rev-vdW-DF2 gives CoI3 (C2/m) (under uniaxial strain of +1.6% in the [010] direction, other dimensions fixed) an E_strain of 1.359 meV/atom and a uniaxial normal stress (compression negative) of 0.915 GPa.

MACE-MPA-0 (machine-learned potential) predicts that Hf2GeSiO8 (P2/m) has a cell volume per atom of 10.7 Å³ per atom.

PBEsol predicts that Sn3Rh2RuU3 (P-6) (under biaxial strain of +1% in the (0001) plane) has a unit-cell edge length a of 7.301 Å, a cell parameter along the c axis of 3.941 Å, a crystal density of 12.57 g/cm3, a mean nearest-neighbour distance of 2.789 Å, a shortest center-to-vertex distance in the U coordination polyhedron of 2.915 Å and a first-shell U bond distance (max.) of 3.323 Å.

MS1 predicts that Ni2PdCuMn2 (P4/mmm) (external pressure of 4 GPa) has an electronic density of states near the Fermi level (within about 0.2 eV) of 0.353 states/eV per atom, a spin polarisation of the electronic states near the Fermi level of -12.27 % and a largest atomic spin magnetic moment of 3.866 μB.

PBEsol predicts that Ga3Cr4Hf (P4/mmm) has a cell volume per atom of 14.2 Å³ per atom.

PBEsol predicts that BeCd2Se2Te (P3m1) (on the lattice of BeZn2Se2Te) has a reciprocal of the direction-averaged inverse hole effective mass of 0.259 m0.

r²SCAN gives AlGa3InSb5 (Cm) (+3% [1-100] uniaxial strain) a cell volume per atom of 30.7 Å³ per atom.

PBEsol+DMFT gives Ti6C3S2 (C2/m) (+2% biaxial strain in the (100) plane, other dimensions held) a largest local d moment surviving at long times in the paramagnet of 0.110 μB, a max. d-shell μ_inst of 1.561 μB and an effective mass enhancement of 1.148.